MoSSe (P3m1) (+1% biaxial strain in the (0001) plane) was studied in PBE+D3(BJ), where its E_strain equals 2.604 meV atom⁻¹ and its ⟨σ_∥⟩ (tension positive) equals 2.420 GPa.

CuAu-ordered GaInSb2 (+0.5% biaxial strain in the (001) plane) was studied in PBE, where its E_strain equals 0.320 meV atom⁻¹ and its ⟨σ_∥⟩ (tension positive) equals 0.297 GPa.

the hafnium titanium aluminum nitride HfTi3AlN3 (P-3m1) (+1% uniaxial strain along [0001], other dimensions held) was studied in LDA, where its E_strain equals 1.127 meV atom⁻¹ and its uniaxial normal stress (compression negative) equals 3.833 GPa.

the magnesium tin zinc oxide MgSnZn2O4 (P-42m) (+1.6% uniaxial strain along [001], other dimensions held) was studied in PBE, where its E_strain equals 1.198 meV atom⁻¹.